Crystal, Symmetry, Case, Theory, Remark, Result
(1 1 0)-oriented Ir4Ni5 surface, "I4/mmm, tetragonal", 16.5-Å-thick slab, DFT-r2SCAN, -, mean distance to the nearest neighbour 2.549 Å; distance between the film's outermost nuclei 14.57 Å; shortest distance between two atoms 2.510 Å
In2BSb3, I-4m2, "(100) surface, 4.2 Å film", DFT-r2SCAN, -, ionization potential 4.38 eV
Ruddlesden-Popper Ba2SnO4, "I4/mmm, tetragonal", "point defect Si_Sn, sublattice concentration 1/5", B1WC, -, calculated widest gap near the Fermi level 4.099 eV; calculated gap between filled and empty levels 4.099 eV
Pd2CuAs, "Fm-3m, cubic", "point defect Au_Cu, sublattice concentration 1/8", DFT-r2SCAN, -, lattice constant a 6.159 Å; mean distance from the doped site to its 8 nearest neighbours 2.787 Å; change in volume per atom 1.652 %
V2ZnN, "P63/mmc, hexagonal", -, PET-MAD-S 1.6 (machine-learned potential), without LO-TO splitting, highest zone-center phonon frequency 610 cm⁻¹
Cs2CaCl2I2, I4/mmm, "Br substituting for I, 1 in 10", r2SCAN+D3(BJ), -, substitution energy -0.45 eV
Ca4NiO6, "R-3c, rhombohedral", "point defect Co_Ni, sublattice concentration 1/4", DFT-PBEsol, -, substitution energy -0.39 eV
In2Al4As3Sb3, "P3m1, trigonal", "point defect Sn_Sb (site 3 of 3), sublattice concentration 1/12", r2SCAN+D3(BJ)-ATM, -, substitution energy 0.70 eV